Calculations on C17H11ClO2 (P21) with r2SCAN+rVV10 yield a hole mass (along c) of 11 m_e, a hole mass (along b) of 21 m_e and a hole mass (along a) of 24 m_e.

Calculations on rhombohedral Mg₂TaVO₆ (#146) with r2SCAN+U yield a hole mass (in the ab plane) of 21 m_e and a hole mass (along c) of 6.8 m_e.

With r²SCAN, we obtain for trigonal NaLiOsCl₆ (#163) a hole mass (in the ab plane) of 12 m_e and a hole mass (along c) of 11 m_e.

With r²SCAN, we obtain for trigonal MgPdF₆ (#163) a hole mass (in the ab plane) of 12 m_e and a hole mass (along c) of 2.3 m_e.

With r2SCAN+U, we obtain for orthorhombic CsHgNiF₆ (#74) a hole mass (along b) of 1.4 m_e, a hole mass (along c) of 13 m_e and a hole mass (along a) of 20 m_e.

With r2SCAN+rVV10, we obtain for TlAgSeCl6 (P312) a hole mass (in the ab plane) of 2.8 m_e and a hole mass (along c) of 1.7 m_e.

Calculations on tetragonal CsAgF₃ (#140) with r²SCAN yield a hole mass (in the ab plane) of 0.84 m_e.

Calculations on monoclinic PdUCl₆ (#12) with r2SCAN+rVV10 yield a hole mass (at 4° from c) of 4.0 m_e, a hole mass (at 4° from the normal to the bc plane) of 6.7 m_e and a hole mass (along b) of 30 m_e.

Calculations on tetragonal Cs₃PdH₅ (#127) with r²SCAN yield a hole mass (in the ab plane) of 0.79 m_e and a hole mass (along c) of 0.86 m_e.

Calculations on tetragonal Rb₂LiPdF₆ (#139) with r²SCAN yield a hole mass (in the ab plane) of 11 m_e and a hole mass (along c) of 3.2 m_e.

With r2SCAN+rVV10, we obtain for monoclinic K₃BiPu₂Te₆ (#12) a hole mass (at 3° from a) of 1.5 m_e, a hole mass (at 3° from the normal to the ab plane) of 16 m_e and a hole mass (along b) of 38 m_e.

With r2SCAN+rVV10, we obtain for TbErI6 (C2) a hole mass (at 13° from the normal to the ab plane) of 0.65 m_e, a hole mass (at 13° from a) of 1.8 m_e and a hole mass (along b) of 3.9 m_e.